Simulation summary

CrInF<sub>6</sub> (space group No. 12) / r2SCAN+U+rVV10 / E<sub>f</sub>: -2.87 eV/atom